Formula & Case & Theory & Remark & ΔV$_{rel}$ (q = -1, E$_{F}$ = E$_{V}$) [Å³] & Relaxation volume at charge -1, Fermi level at the bottom of the conduction band [Å³] & Change in formation energy per unit tensile biaxial strain in the (001) plane for charge state -1 with the Fermi level at the valence band maximum [meV/%] & Strain derivative of the defect formation energy for uniaxial stress along [100] (tensile strain positive), charge state -1, E$_{F}$ at the VBM, minimum over defect orientations [meV/%] & Maximum strain derivative of the defect formation energy over orientations, uniaxial tension along [100], charge state -1, Fermi level at the VBM [meV/%] \\
\hline
sapphire (Al$_{2}$O$_{3}$) & complex formed by a Cl-for-O substitution and a Ga-for-Al substitution, lowest-energy configuration for each charge state & DD-r2SCAN & not checked against measurements & 24.4 & 16.4 & -856 & -340 & -263 \\